Calculated properties

r2SCAN meta-GGA run on Al2W2Ti3Hf (Pn-3m, cubic) finished: incompressibility = 162 GPa
r2SCAN meta-GGA run on Ru4Co2V2Ta3TiCaSb7 (P1, triclinic) finished: theoretical density = 9.00 g/cm³, decomposition energy (negative if stable) = 150 meV atom⁻¹, E_coh per atom = 4.98 eV atom⁻¹